Calculated properties

According to r²SCAN, TaMnIrAl [F-43m] has an energy above hull of 0.0 meV/atom, a cohesive energy of 6.09 eV/atom, a density of 13.46 g/cm³ and a formation energy with spin-orbit coupling of -0.619 eV/atom. At the r²SCAN level, Pd3Mg2As2 [C2/m] shows a plasma frequency of 3.97 eV, a rms Fermi velocity of 5.41 ×10⁵ m/s, a resistivity times mean free path of 17.9 ×10⁻¹⁶ Ω m², a lowest plasma frequency of 3.13 eV, a highest plasma frequency of 4.51 eV and a resistivity times mean free path along best axis of 13.9 ×10⁻¹⁶ Ω m². At the r²SCAN level, ScTaRu2 [Pmma] shows a states at the Fermi level per eV per atom of its element (Sc 3d) of 0.13, a states at the Fermi level per eV per atom of its element (Ta 5d) of 0.29 and a states at the Fermi level per eV per atom of its element (Ru 4d) of 0.15. At the r²SCAN level, Pd6Sr2As5 [I4/mmm] shows a states at the Fermi level of 0.48 per eV per atom.